a tetragonal CuGa₅Ti₄(110) slab in No. 83 (13.1 Å thick) was studied in r2SCAN+SOC, where its theoretical bandgap energy equals 0.0 eV.